a-HfO2 slab with 6.7 surface OH per nm², reaction O-H* + WCl5 → O-WCl4* + HCl, 1.19 nm² supercell by rev-vdW-DF2//r2SCAN+rVV10 (remark: r2SCAN+rVV10 missed its lab check on barriers; a higher saddle may lie on the way; one patch of a glass that a learned potential made; other bonds change too; the saddle may be that of another motion) → ΔE‡ relative to the separated reactants -1.77 eV
hexagonal B2Ti [No. 191], V_B–H complex by r2SCAN (remark: not checked against measurements) → log10 of the vacancy concentration per host atom required to trap 50% of the H at 100 °C -24.8, log10 of the vacancy concentration per host atom required to trap 50% of the H at 400 °C -14.2, log10 of the vacancy concentration per host atom required to trap 50% of the H at 800 °C -9.2
charge-compensated Sm-doped tetragonal Hf0.5Zr0.5O2 (P42/nmc) with Sm on 6.25% of cation sites and vacancies on 1.56% of O sites, fully relaxed, single Hf15Zr15Sm2O63 SQS by HSE06 (remark: not checked against measurements; the tetragonal cell is distorted, and is tetragonal only on average) → smallest of the three pseudocubic lattice parameters 5.107 angstrom, intermediate pseudocubic lattice parameter 5.112 angstrom, longest pseudocubic lattice parameter 5.190 angstrom
amorphous SiO2 with 4.1 OH per nm², etch step (*O)3SiF + HBr(g) → (*O)2SiBrF + *OH (HBr breaking the Si-O back bond), at the Si that starts bonded to F at 1.56, O at 1.61, O at 1.62 and O at 1.63 Å, whose 1.63 Å bond breaks, 1.45 nm² cell by rev-vdW-DF2//r2SCAN+rVV10 (remark: not checked against measurements; one patch of a glass that a learned potential made; one site of one small amorphous model; the surface is metastable, as it has a lower form) → E_ads of the reactant (negative if bound) -0.52 eV, relative energy of the product (separated reactants = 0) -0.86 eV, ΔE_rxn (separated reactants → product, best site found) -0.92 eV